| Compound | Space group | System | Theory | Result |
|---|---|---|---|---|
| ZrW2O8 | P-3m1 | isolated sheet, number of layers: 1 | r2SCAN+D3(BJ) | IP 9.3 eV |
| ordered Ga0.125Al0.875P0.875As0.125 | Cm | germanium on the aluminum site (Ge(Al)) (site 1 of 7), 1 in every 14 substituted | r2SCAN+SOC | ΔE_sub 2.2 eV |